Calculated properties

r²SCAN predicts that RhEuH5 (P2_12_12_1) has a saturation magnetisation μ_0M_s of 1.19 T and a Fermi-level spin polarization of 99 %.